At the GGA-PBE level, ZrPS (space group Immm) shows a net magnetic moment μ of 0.00 μB per atom. According to r²SCAN, SrCu5 (space group Cmcm, No. 63) has a net magnetic moment μ of 0.00 μB per atom.